formula & symmetry & system & theory & remark & result \\
\hline
Nb2Rh2InSb & No. 122 & (110) slab, 6.5 Å thick film & MGGAC & - & work function 4.28 eV \\
Ag12AlGa5 & P-62m & - & HSE12s & - & density of states N(E) averaged over approximately E_F ± 0.4 eV 0.278 states/eV per atom \\
Sc2AsSb & P63/mmc & neutral Sb vacancy, 32-atom cell, from the pure elements & DFT (PBEsol) & - & ΔE_f 2.84 eV \\
TeSe & No. 19 & (001) slab, 16.8 Å thick film & DFT (r2SCAN) & doubtful: it includes the strain energy of another functional's geometry & γ_surf 0.03 J/m² \\